Computed values

With DFT-PBEsol, we obtain for a (010)-oriented surface of orthorhombic zirconium titanium chromium nitride (Zr₂Ti₂CrN₅) [No. 71] (4.4 Å thick film) a mean nearest-neighbour (NN) spacing of 2.090 Å, a slab thickness between the outermost nuclei of 3.020 Å and a shortest interatomic distance of 2.032 Å.